r2SCAN on HSE06 geometries gives an oxygen–carbon defect pair (O_{N}–C_{N}) in sinoite (Si₂N₂O) (charge +1, spin 1/2, about C1 symmetry, nucleus: O with 2 Si at 1.61 to 1.63 Å, 2.76 Å from the atom with the most spin) (remark: in a test radical the isotropic part was over 25% off the all-electron value) an isotropic part of the ¹⁷O hyperfine tensor of -19.3 MHz and an anisotropic ¹⁷O hyperfine coupling constant b (A∥ = a + 2b) of -3.75 MHz.
r2SCAN on HSE06 geometries gives W on Hf's site next to Y on Hf's site in monoclinic HfO2 (space group P21/c) (charge -1, spin 1, about C1 symmetry, nucleus: O with 2 Hf at 2.04 to 2.10 Å and 1 W at 2.07 Å, 2.07 Å from the atom with the most spin) (remark: in a test radical the isotropic part was over 25% off the all-electron value) an isotropic part of the ¹⁷O hyperfine tensor of -2.15 MHz and an anisotropic ¹⁷O hyperfine coupling constant b (A∥ = a + 2b) of -2.67 MHz.
r2SCAN on HSE06 geometries gives Ru on Ge's site in rutile GeO2 (space group P42/mnm) (charge +1, spin 3/2, about D2h symmetry, nucleus: O with 2 Ge at 1.89 Å and 1 Ru at 1.94 Å, 1.94 Å from the atom with the most spin, mean of 2 alike) (remark: in a test radical the isotropic part was over 25% off the all-electron value) an isotropic part of the ¹⁷O hyperfine tensor of -3.42 MHz and an anisotropic ¹⁷O hyperfine coupling constant b (A∥ = a + 2b) of -4.13 MHz.
DFT-HSE06 predicts that an oxygen–chlorine defect pair (Oᵢ–Cl_{O}) in monoclinic ZrO₂ (charge -2, spin 1/2, on the O site with 3 Zr at a mean 2.09 Å, about C1 symmetry, nucleus: O with 4 Zr at 2.12 to 2.28 Å, 2.12 Å from the atom with the most spin) has an isotropic part of the ¹⁷O hyperfine tensor of 1.17 MHz, an anisotropic ¹⁷O hyperfine coupling constant b (A∥ = a + 2b) of -6.26 MHz, an oxygen-17 quadrupole coupling constant (QCC) of -0.42 MHz, an asymmetry of the EFG tensor of 0.58, a Voronoi spin population of the atom of 0.065 electrons and a p-orbital spin population in the atom's PAW sphere of 0.015 electrons.
PBEsol on HSE06 geometries gives indium-site iridium in c-In₂O₃ (charge +2, spin 1, on the In site with 6 O at a mean 2.18 Å, about Ci symmetry, nucleus: O with 1 Ir at 2.02 Å and 3 In at 2.22 to 2.28 Å, 2.02 Å from the atom with the most spin, mean of 2 alike) an isotropic part of the ¹⁷O hyperfine tensor of -0.72 MHz, an anisotropic ¹⁷O hyperfine coupling constant b (A∥ = a + 2b) of -2.14 MHz, an oxygen-17 quadrupole coupling constant (QCC) of -4.67 MHz and a Voronoi spin population of the atom of 0.028 electrons.
DFT-HSE06 gives aluminum-site iridium in alpha-Al₂O₃ (charge +3, spin 3/2, about C3 symmetry, nucleus: O with 4 Al at 1.83 to 2.03 Å, 3.48 Å from the atom with the most spin, mean of 3 alike) an isotropic part of the ¹⁷O hyperfine tensor of -1.18 MHz, an anisotropic ¹⁷O hyperfine coupling constant b (A∥ = a + 2b) of -1.03 MHz, an oxygen-17 quadrupole coupling constant (QCC) of 2.49 MHz, an asymmetry of the EFG tensor of 0.55, a Voronoi spin population of the atom of 0.016 electrons and a PAW-sphere s spin population of the atom of 0.001 electrons.
r2SCAN on HSE06 geometries predicts that gallium-site calcium in monoclinic Ga₂O₃ (charge +1, spin 1, on the Ga site with 6 O at a mean 2.00 Å, about C1 symmetry, nucleus: O with 3 Ga at 1.91 to 2.06 Å, 4.92 Å from the atom with the most spin) (remark: in a test radical the isotropic part was over 25% off the all-electron value) has an isotropic part of the ¹⁷O hyperfine tensor of -40.9 MHz and an anisotropic ¹⁷O hyperfine coupling constant b (A∥ = a + 2b) of -30.1 MHz.
r2SCAN on HSE06 geometries predicts that hafnium-site manganese in tetragonal Hf1 O4 Si1 (space group I4₁/amd) (charge -1, spin 2, about C2v symmetry, nucleus: O with 1 Si at 1.63 Å, 1 Mn at 2.10 Å and 1 Hf at 2.21 Å, 2.1 Å from the atom with the most spin, mean of 2 alike) (remark: in a test radical the isotropic part was over 25% off the all-electron value) has an isotropic part of the ¹⁷O hyperfine tensor of -10.1 MHz and an anisotropic ¹⁷O hyperfine coupling constant b (A∥ = a + 2b) of -0.71 MHz.
r2SCAN on HSE06 geometries gives an oxygen–oxygen defect pair (Oᵢ–Oᵢ) in hexagonal La₂O₃ (space group P3̄m1) (charge -1, spin 1/2, about C1 symmetry, nucleus: O with 6 O at 2.41 to 2.65 Å and 6 La at 2.53 to 2.72 Å, part of the defect and with the most spin) (remark: this charge is never the stable one; in a test radical the isotropic part was over 25% off the all-electron value) an isotropic part of the ¹⁷O hyperfine tensor of -83.3 MHz and an anisotropic ¹⁷O hyperfine coupling constant b (A∥ = a + 2b) of -108 MHz.
r2SCAN on HSE06 geometries predicts that a titanium–carbon defect pair (Ti_{Hf}–C_{O}) in ordered Hf₀.₅Zr₀.₅O₂ (space group Pc) (polar orthorhombic phase, Hf and Zr in alternate (001) planes, charge +1, spin 1/2, on the O site with 2 Hf and 1 Zr at a mean 2.11 Å, about C1 symmetry, nucleus: O with 1 C at 1.38 Å, 1 Ti at 1.98 Å and 1 Zr at 2.27 Å, 1.38 Å from the atom with the most spin) (remark: this charge is never the stable one; in a test radical the isotropic part was over 25% off the all-electron value) has an isotropic part of the ¹⁷O hyperfine tensor of -27.9 MHz and an anisotropic ¹⁷O hyperfine coupling constant b (A∥ = a + 2b) of -24.6 MHz.
PBEsol on HSE06 geometries gives a nitrogen–gallium defect pair (N_{O}–Ga_{Mg}) in B1 MgO (charge -1, spin 1/2, about C4v symmetry, nucleus: O with 5 Mg at 1.97 to 2.08 Å, 2.49 Å from the atom with the most spin) (remark: this charge is never the stable one) an isotropic part of the ¹⁷O hyperfine tensor of -130 MHz, an anisotropic ¹⁷O hyperfine coupling constant b (A∥ = a + 2b) of -11.6 MHz, an oxygen-17 quadrupole coupling constant (QCC) of 0.05 MHz and a Voronoi spin population of the atom of 0.094 electrons.
PBEsol on HSE06 geometries gives a sulfur–nitrogen defect pair (S_{O}–N_{O}) in B4 ZnO (charge +2, spin 1/2, about C1 symmetry, nucleus: O with 4 Zn at 1.95 to 2.00 Å, 3.85 Å from the atom with the most spin) an isotropic part of the ¹⁷O hyperfine tensor of -11.8 MHz, an anisotropic ¹⁷O hyperfine coupling constant b (A∥ = a + 2b) of -8.24 MHz, an oxygen-17 quadrupole coupling constant (QCC) of -0.97 MHz and a Voronoi spin population of the atom of 0.053 electrons.
DFT-HSE06 gives a zirconium–carbon defect pair (Zr_{Si}–C_{Si}) in α-quartz SiO₂ (charge -1, spin 1/2, about C1 symmetry, nucleus: O with 1 C at 1.38 Å and 1 Si at 1.63 Å, 1.38 Å from the atom with the most spin) (remark: a lower, rearranged state exists) an isotropic part of the ¹⁷O hyperfine tensor of -16.3 MHz, an anisotropic ¹⁷O hyperfine coupling constant b (A∥ = a + 2b) of -17.5 MHz, an oxygen-17 quadrupole coupling constant (QCC) of -8.41 MHz, an asymmetry of the EFG tensor of 0.58, a Voronoi spin population of the atom of 0.093 electrons and a PAW-sphere s spin population of the atom of 0.002 electrons.
DFT-HSE06 gives titanium-site osmium in tetragonal SrTiO₃ (space group I4/mcm) (charge 0, spin 1, about C1 symmetry, nucleus: O with 1 Os at 1.94 Å, 1 Ti at 2.00 Å and 3 Sr at 2.68 to 2.78 Å, 1.94 Å from the atom with the most spin) (remark: some of the distortion may be the host's own) an isotropic part of the ¹⁷O hyperfine tensor of -3.67 MHz, an anisotropic ¹⁷O hyperfine coupling constant b (A∥ = a + 2b) of 6.17 MHz, an oxygen-17 quadrupole coupling constant (QCC) of -3.35 MHz, an asymmetry of the EFG tensor of 0.02, a Voronoi spin population of the atom of 0.158 electrons and a PAW-sphere s spin population of the atom of 0.002 electrons.
r2SCAN on HSE06 geometries predicts that a vacancy–gallium defect pair (V_{O}–Ga_{Ti}) in rutile (TiO₂) (charge 0, spin 1/2, about C1 symmetry, nucleus: O with 3 Ti at 1.86 to 2.02 Å, 2.02 Å from the atom with the most spin) (remark: the defect's images may have set the spin's place; in a test radical the isotropic part was over 25% off the all-electron value) has an isotropic part of the ¹⁷O hyperfine tensor of 4.10 MHz and an anisotropic ¹⁷O hyperfine coupling constant b (A∥ = a + 2b) of -2.14 MHz.
PBEsol on HSE06 geometries gives an oxygen–hafnium defect pair (O_{N}–Hf_{Al}) in wurtzite AlN (space group P6₃mc) (charge +1, spin 1/2, about C1 symmetry, nucleus: O with 3 Al at 1.86 to 2.02 Å and 1 Hf at 2.13 Å, part of the defect, 2.13 Å from the atom with the most spin) an isotropic part of the ¹⁷O hyperfine tensor of -75.5 MHz, an anisotropic ¹⁷O hyperfine coupling constant b (A∥ = a + 2b) of -9.43 MHz, an oxygen-17 quadrupole coupling constant (QCC) of -1.35 MHz and a Voronoi spin population of the atom of 0.091 electrons.
r2SCAN on HSE06 geometries predicts that a germanium–calcium defect pair (Ge_{Y}–Ca_{Y}) in C-type Y₂O₃ (charge +2, spin 1, on the Y site with 6 O at a mean 2.28 Å and the Y site with 6 O at a mean 2.28 Å, about C1 symmetry, nucleus: O with 1 Ge at 1.78 Å, 2 Y at 2.46 to 2.64 Å and 1 Ca at 2.68 Å, 3.08 Å from the atom with the most spin) (remark: in a test radical the isotropic part was over 25% off the all-electron value) has an isotropic part of the ¹⁷O hyperfine tensor of -5.22 MHz and an anisotropic ¹⁷O hyperfine coupling constant b (A∥ = a + 2b) of -5.30 MHz.